Computed values

MgBeCl₄ (I4̄, no. 82) by PBE → magnetic moment 0.00 Bohr magnetons per atom
RaAgF₆ (P1̄, no. 2) by r²SCAN+rVV10 → magnetic moment 0.00 Bohr magnetons per atom
Li₂MnSe₂ (Fdd2, no. 43) by r²SCAN+rVV10 → magnetic moment 0.00 Bohr magnetons per atom
Ba₄Co₃O₇ (I4̄3m, no. 217) by r²SCAN+U → magnetic moment 0.00 Bohr magnetons per atom
SrPdSn₃ (I4mm, no. 107) by PBE → magnetic moment 0.00 Bohr magnetons per atom
Cs2K2OI2 (I4/mmm) by r²SCAN+rVV10 → magnetic moment 0.00 Bohr magnetons per atom
GaZrS₂ (P6₃/mmc, no. 194) by r2SCAN → magnetic moment 0.00 Bohr magnetons per atom
Zr3N4 (P63/m) by PBE → magnetic moment 0.00 Bohr magnetons per atom
KGeCl3 (P212121) by r²SCAN+rVV10 → magnetic moment 0.00 Bohr magnetons per atom
Mn₄As₂S (I4̄m2, no. 119) by r2SCAN → magnetic moment 0.00 Bohr magnetons per atom
TiNbMn₂Ga (I4mm, no. 107) by r2SCAN (remark: the magnetic order is undecided) → magnetic moment 0.52 Bohr magnetons per atom
NaBaMn₂O₆ (P6₃/mmc, no. 194) by r²SCAN+U → magnetic moment 0.00 Bohr magnetons per atom
LaAg₂Sn (Fm3̄m, no. 225) by PBE → magnetic moment 0.00 Bohr magnetons per atom
Li₂Ti₆H₇ (Fm3̄m, no. 225) by r2SCAN → magnetic moment 0.18 Bohr magnetons per atom
YIn (Cmcm) by r2SCAN → magnetic moment 0.10 Bohr magnetons per atom
Pb₂HoSI₅ (P3̄m1, no. 164) by PBE (remark: 4f moments left out) → magnetic moment 0.00 Bohr magnetons per atom
Ta₂Au (I4/mmm, no. 139) by PBE → magnetic moment 0.00 Bohr magnetons per atom
KOsO₂Cl₂ (C222₁, no. 20) by r2SCAN → magnetic moment 0.00 Bohr magnetons per atom
fluorite-type uranium dinitride by r2SCAN → magnetic moment 0.00 Bohr magnetons per atom
Mo5Si2P (I4/mcm) by PBE → magnetic moment 0.00 Bohr magnetons per atom
Zr₃Ti₂Ge₃C (P6₃/mcm, no. 193) by r2SCAN → magnetic moment 0.00 Bohr magnetons per atom
PtIn2Br6 (Fm-3m) by r²SCAN+rVV10 → magnetic moment 0.00 Bohr magnetons per atom
CsPbBiBr₆ (P1̄, no. 2) by r²SCAN+rVV10 → magnetic moment 0.00 Bohr magnetons per atom
SrPbHgWO₆ (R3, no. 146) by r2SCAN → magnetic moment 0.00 Bohr magnetons per atom